DFT results

1. SrLa₈Ir₄ in #12: DFT-r2SCAN electric field gradient (EFG) Vzz at strontium nuclei -2.11 ×10²¹ V/m², asymmetry parameter η of the Sr EFG tensor 0.74, Sr NQCC (absolute value) 15.6 MHz, highest NQR transition frequency for Sr 2.48 MHz
2. LaBi₂Cu₂O₄Te₂ in #139: r2SCAN+rVV10 electric field gradient (EFG) Vzz at lanthanum nuclei -11.5 ×10²¹ V/m², asymmetry parameter η of the La EFG tensor 0.00, La NQCC (absolute value) 57.2 MHz, highest NQR transition frequency for La 12.3 MHz, electric field gradient (EFG) Vzz at bismuth nuclei -21.5 ×10²¹ V/m², asymmetry parameter η of the Bi EFG tensor 0.00
3. NaTl₂MgBr₅ in #36: r2SCAN+rVV10 electric field gradient (EFG) Vzz at sodium nuclei -1.12 ×10²¹ V/m², asymmetry parameter η of the Na EFG tensor 0.51, Na NQCC (absolute value) 2.83 MHz, highest NQR transition frequency for Na 1.47 MHz, electric field gradient (EFG) Vzz at magnesium nuclei 0.40 ×10²¹ V/m², asymmetry parameter η of the Mg EFG tensor 0.69
4. Ca₈As₅Se in #82: r2SCAN+rVV10 electric field gradient (EFG) Vzz at selenium nuclei 3.97 ×10²¹ V/m², asymmetry parameter η of the Se EFG tensor 0.00
5. BaRh2F12 in P-1: r2SCAN+rVV10 electric field gradient (EFG) Vzz at barium nuclei -3.21 ×10²¹ V/m², asymmetry parameter η of the Ba EFG tensor 0.96, Ba NQCC (absolute value) 18.3 MHz, highest NQR transition frequency for Ba 10.5 MHz, electric field gradient (EFG) Vzz at rhodium nuclei 22.0 ×10²¹ V/m², asymmetry parameter η of the Rh EFG tensor 0.04
6. NiIr₄ in #87: DFT-r2SCAN electric field gradient (EFG) Vzz at nickel nuclei 0.41 ×10²¹ V/m², asymmetry parameter η of the Ni EFG tensor 0.00, Ni NQCC (absolute value) 1.61 MHz, highest NQR transition frequency for Ni 0.807 MHz
7. Cu₈Zn₂Ga in #12: DFT-r2SCAN electric field gradient (EFG) Vzz at zinc nuclei -0.70 ×10²¹ V/m², asymmetry parameter η of the Zn EFG tensor 0.26, Zn NQCC (absolute value) 2.06 MHz, highest NQR transition frequency for Zn 0.610 MHz, electric field gradient (EFG) Vzz at gallium nuclei 0.73 ×10²¹ V/m², asymmetry parameter η of the Ga EFG tensor 0.55
8. CaScIr in #129: DFT-r2SCAN electric field gradient (EFG) Vzz at calcium nuclei 0.12 ×10²¹ V/m², asymmetry parameter η of the Ca EFG tensor 0.00, Ca NQCC (absolute value) 0.116 MHz, highest NQR transition frequency for Ca 0.025 MHz, electric field gradient (EFG) Vzz at scandium nuclei 0.67 ×10²¹ V/m², asymmetry parameter η of the Sc EFG tensor 0.00
9. CsYMnSe₃ in #63: r2SCAN+rVV10 electric field gradient (EFG) Vzz at manganese nuclei -3.29 ×10²¹ V/m², asymmetry parameter η of the Mn EFG tensor 0.20, Mn NQCC (absolute value) 26.3 MHz, highest NQR transition frequency for Mn 7.82 MHz
10. Y₂Rh₅AlB₂ in #127: DFT-r2SCAN electric field gradient (EFG) Vzz at yttrium nuclei 10.1 ×10²¹ V/m², asymmetry parameter η of the Y EFG tensor 0.45, electric field gradient (EFG) Vzz at aluminum nuclei 1.71 ×10²¹ V/m², asymmetry parameter η of the Al EFG tensor 0.00, Al NQCC (absolute value) 6.05 MHz, highest NQR transition frequency for Al 1.81 MHz
11. La3Al2Sn3 in Cmcm: DFT-r2SCAN electric field gradient (EFG) Vzz at aluminum nuclei 0.93 ×10²¹ V/m², asymmetry parameter η of the Al EFG tensor 0.30, Al NQCC (absolute value) 3.28 MHz, highest NQR transition frequency for Al 0.967 MHz
12. NiTa4S8 in P63/mmc: DFT-r2SCAN electric field gradient (EFG) Vzz at nickel nuclei -0.14 ×10²¹ V/m², asymmetry parameter η of the Ni EFG tensor 0.00, Ni NQCC (absolute value) 0.566 MHz, highest NQR transition frequency for Ni 0.283 MHz
13. CaPt₆Al₁₂ in #166: DFT-r2SCAN electric field gradient (EFG) Vzz at calcium nuclei -1.94 ×10²¹ V/m², asymmetry parameter η of the Ca EFG tensor 0.00, Ca NQCC (absolute value) 1.91 MHz, highest NQR transition frequency for Ca 0.410 MHz
14. Na₂CrSbTe₄ in #10: r2SCAN+rVV10 electric field gradient (EFG) Vzz at chromium nuclei 0.56 ×10²¹ V/m², asymmetry parameter η of the Cr EFG tensor 0.25, Cr NQCC (absolute value) 2.02 MHz, highest NQR transition frequency for Cr 1.02 MHz, electric field gradient (EFG) Vzz at antimony nuclei 2.64 ×10²¹ V/m², asymmetry parameter η of the Sb EFG tensor 0.17
15. Ca2Ni4GeSi in P-3m1: DFT-r2SCAN electric field gradient (EFG) Vzz at calcium nuclei -3.77 ×10²¹ V/m², asymmetry parameter η of the Ca EFG tensor 0.00, Ca NQCC (absolute value) 3.72 MHz, highest NQR transition frequency for Ca 0.796 MHz, electric field gradient (EFG) Vzz at germanium nuclei 14.6 ×10²¹ V/m², asymmetry parameter η of the Ge EFG tensor 0.00
16. CrZn₃ in #63: DFT-r2SCAN electric field gradient (EFG) Vzz at chromium nuclei 0.35 ×10²¹ V/m², asymmetry parameter η of the Cr EFG tensor 0.65, Cr NQCC (absolute value) 1.26 MHz, highest NQR transition frequency for Cr 0.672 MHz
17. CaCuO₂ in #65: r2SCAN+U electric field gradient (EFG) Vzz at calcium nuclei -2.62 ×10²¹ V/m², asymmetry parameter η of the Ca EFG tensor 0.06, Ca NQCC (absolute value) 2.59 MHz, highest NQR transition frequency for Ca 0.554 MHz
18. AgCuIn₂Se₄ in #121: r2SCAN+rVV10 electric field gradient (EFG) Vzz at silver nuclei 0.26 ×10²¹ V/m², asymmetry parameter η of the Ag EFG tensor 0.00, electric field gradient (EFG) Vzz at copper nuclei -1.65 ×10²¹ V/m², asymmetry parameter η of the Cu EFG tensor 0.00, Cu NQCC (absolute value) 8.76 MHz, highest NQR transition frequency for Cu 4.38 MHz
19. TiNbB₃ in #63: DFT-r2SCAN electric field gradient (EFG) Vzz at titanium nuclei 1.89 ×10²¹ V/m², asymmetry parameter η of the Ti EFG tensor 0.71, Ti NQCC (absolute value) 11.3 MHz, highest NQR transition frequency for Ti 2.28 MHz, electric field gradient (EFG) Vzz at niobium nuclei -4.20 ×10²¹ V/m², asymmetry parameter η of the Nb EFG tensor 0.21
20. Sr₂Fe₃Sb(PO₄)₆ in #146: r2SCAN+U electric field gradient (EFG) Vzz at antimony nuclei -1.45 ×10²¹ V/m², asymmetry parameter η of the Sb EFG tensor 0.00, Sb NQCC (absolute value) 19.0 MHz, highest NQR transition frequency for Sb 5.70 MHz
21. Pt₂InGa in #59: DFT-r2SCAN electric field gradient (EFG) Vzz at indium nuclei 8.51 ×10²¹ V/m², asymmetry parameter η of the In EFG tensor 0.71, In NQCC (absolute value) 159 MHz, highest NQR transition frequency for In 25.3 MHz, electric field gradient (EFG) Vzz at gallium nuclei -4.23 ×10²¹ V/m², asymmetry parameter η of the Ga EFG tensor 0.12
22. YCuGa₆ in #123: DFT-r2SCAN electric field gradient (EFG) Vzz at yttrium nuclei 0.57 ×10²¹ V/m², asymmetry parameter η of the Y EFG tensor 0.00, electric field gradient (EFG) Vzz at copper nuclei 1.68 ×10²¹ V/m², asymmetry parameter η of the Cu EFG tensor 0.00, Cu NQCC (absolute value) 8.94 MHz, highest NQR transition frequency for Cu 4.47 MHz
23. C8H7EuO9S in P-1: r2SCAN+rVV10 electric field gradient (EFG) Vzz at sulfur nuclei -1.92 ×10²¹ V/m², asymmetry parameter η of the S EFG tensor 0.33, S NQCC (absolute value) 3.22 MHz, highest NQR transition frequency for S 1.64 MHz
24. CsNaBe₂F₆ in #15: DFT-r2SCAN electric field gradient (EFG) Vzz at cesium nuclei -0.25 ×10²¹ V/m², asymmetry parameter η of the Cs EFG tensor 0.43, Cs NQCC (absolute value) 0.020 MHz, highest NQR transition frequency for Cs 0.004 MHz, electric field gradient (EFG) Vzz at sodium nuclei -1.16 ×10²¹ V/m², asymmetry parameter η of the Na EFG tensor 0.81
25. FeNiPtCu in #119: DFT-r2SCAN electric field gradient (EFG) Vzz at copper nuclei -1.45 ×10²¹ V/m², asymmetry parameter η of the Cu EFG tensor 0.00, Cu NQCC (absolute value) 7.71 MHz, highest NQR transition frequency for Cu 3.85 MHz
26. ScCu₄Ga₂ in #166: DFT-r2SCAN electric field gradient (EFG) Vzz at scandium nuclei -1.73 ×10²¹ V/m², asymmetry parameter η of the Sc EFG tensor 0.00, Sc NQCC (absolute value) 9.19 MHz, highest NQR transition frequency for Sc 1.97 MHz, electric field gradient (EFG) Vzz at gallium nuclei 1.36 ×10²¹ V/m², asymmetry parameter η of the Ga EFG tensor 0.00
27. CdAlAsSe in #160: r2SCAN+rVV10 electric field gradient (EFG) Vzz at arsenic nuclei 0.41 ×10²¹ V/m², asymmetry parameter η of the As EFG tensor 0.00, As NQCC (absolute value) 3.12 MHz, highest NQR transition frequency for As 1.56 MHz, electric field gradient (EFG) Vzz at selenium nuclei 7.82 ×10²¹ V/m², asymmetry parameter η of the Se EFG tensor 0.00
28. CaFeTeO₆ in #163: r2SCAN+U electric field gradient (EFG) Vzz at tellurium nuclei 7.35 ×10²¹ V/m², asymmetry parameter η of the Te EFG tensor 0.29, electric field gradient (EFG) Vzz at oxygen nuclei 10.2 ×10²¹ V/m², asymmetry parameter η of the O EFG tensor 0.45, O NQCC (absolute value) 6.29 MHz, highest NQR transition frequency for O 1.82 MHz
29. Ti3W in Cmcm: DFT-r2SCAN electric field gradient (EFG) Vzz at tungsten nuclei -3.01 ×10²¹ V/m², asymmetry parameter η of the W EFG tensor 0.29
30. MgSiAsP in #24: DFT-r2SCAN electric field gradient (EFG) Vzz at magnesium nuclei 1.25 ×10²¹ V/m², asymmetry parameter η of the Mg EFG tensor 0.29, Mg NQCC (absolute value) 6.01 MHz, highest NQR transition frequency for Mg 1.77 MHz, electric field gradient (EFG) Vzz at silicon nuclei -0.34 ×10²¹ V/m², asymmetry parameter η of the Si EFG tensor 0.49
31. Cs3In2PuBr9 in C2/m: r2SCAN+U electric field gradient (EFG) Vzz at indium nuclei 0.91 ×10²¹ V/m², asymmetry parameter η of the In EFG tensor 0.22, In NQCC (absolute value) 17.0 MHz, highest NQR transition frequency for In 2.82 MHz
32. LaZr₂Co₉ in #166: DFT-r2SCAN electric field gradient (EFG) Vzz at lanthanum nuclei 6.99 ×10²¹ V/m², asymmetry parameter η of the La EFG tensor 0.00, La NQCC (absolute value) 34.8 MHz, highest NQR transition frequency for La 7.46 MHz, electric field gradient (EFG) Vzz at zirconium nuclei 3.09 ×10²¹ V/m², asymmetry parameter η of the Zr EFG tensor 0.00